Simulation summary

sodium gold antimonide (NaAuSb) (Cmcm, No. 63) by r2SCAN -> V/N 26 A^3/atom